Computed values

According to HSE06 with spin–orbit coupling, CB electrons in CuOSbSe₂Sr in #11 has a maximum S²σ/τ at room temperature of 12 ×10¹⁰ W/(m K² s), a maximum S²σ/τ at 600 K of 24 ×10¹⁰ W/(m K² s) and a maximum S²σ/τ at 900 K of 35 ×10¹⁰ W/(m K² s).
According to r²SCAN with spin–orbit coupling, hole transport in S₆SnTa₃ in #193 (remark: The undoped crystal's own electrons and holes change the coefficient by 10 μV/K or more up to 10²¹ per cm³ at 300 K, up to 10²¹ at 600 K and up to 10²¹ at 900 K, and the second set's often at heavier doping and lower temperature too. Those values hang on the overlap, and on giving electrons and holes the same relaxation time. r2SCAN can close a real gap. HSE06 gives these bands no gap) has a maximum S²σ/τ at room temperature of 1.5 ×10¹⁰ W/(m K² s), a maximum S²σ/τ at 600 K of 5.4 ×10¹⁰ W/(m K² s) and a maximum S²σ/τ at 900 K of 11 ×10¹⁰ W/(m K² s).
At the r²SCAN with spin–orbit coupling level, CB electrons in ordered InAs₀.₂₅P₀.₇₅ in #215 shows a maximum S²σ/τ at room temperature of 0.95 ×10¹⁰ W/(m K² s), a maximum S²σ/τ at 600 K of 2.6 ×10¹⁰ W/(m K² s) and a maximum S²σ/τ at 900 K of 4.8 ×10¹⁰ W/(m K² s).
According to r²SCAN with spin–orbit coupling, CB electrons in Au₅O₂Rb₇ in #71 (remark: The undoped crystal's own electrons and holes change the coefficient by 10 μV/K or more up to 10¹⁸ per cm³ at 900 K, and the second set's often at heavier doping and lower temperature too. Those values hang on the gap, and on giving electrons and holes the same relaxation time. r2SCAN usually makes a gap too narrow) has a maximum S²σ/τ at room temperature of 5.3 ×10¹⁰ W/(m K² s), a maximum S²σ/τ at 600 K of 15 ×10¹⁰ W/(m K² s) and a maximum S²σ/τ at 900 K of 25 ×10¹⁰ W/(m K² s).